Computed values

1. Al<sub>2</sub>Ga<sub>4</sub>P<sub>5</sub>As (Cm), under biaxial strain of -1% in the (001) plane: HSE06@PBE calculated bandgap 2.07 eV
2. LuBaLiTeO<sub>6</sub> (F-43m): PBE calculated bandgap 2.85 eV
3. GaF<sub>3</sub> (R-3c), in the unit cell of AlF<sub>3</sub>: HSE06 calculated bandgap 7.80 eV [experiment: unstrained GaF3 (rhombohedral, R-3c): band gap 9.6 eV]
4. SrCaO2 (R-3m), at 4 GPa: HSE06@PBE calculated bandgap 5.20 eV
5. V3CrO8 (Cmmm), +0.5% biaxial strain in the (001) plane: HSE06 calculated bandgap 0.00 eV
6. Nb2Se5 (I4/mmm), at 2 GPa: AM05 calculated bandgap 0.00 eV
7. Ru2NbVN4 (Cm), +2.4% biaxial strain in the (001) plane: r2SCAN calculated bandgap 0.00 eV
8. Tl<sub>2</sub>Cs<sub>2</sub>I<sub>3</sub>Cl<sub>3</sub> (R3m), under biaxial strain of -0.5% in the (0001) plane: PBE calculated bandgap 0.53 eV
9. SnS<sub>2</sub> (P6<sub>3</sub>/mmc): r²SCAN+rVV10 calculated bandgap 0.42 eV [experiment: SnS2 (2H, P-3m1): band gap 2.2 eV (indirect)]
10. FeBi<sub>2</sub>ScO<sub>6</sub> (R3), under biaxial strain of +1% in the (0001) plane: HSE06 calculated bandgap 3.32 eV
11. TaGa (Cmmm), +1.5% axial strain in the [010] direction: rSCAN calculated bandgap 0.00 eV
12. BaPSe3 (P21/c): PBEsol calculated bandgap 2.04 eV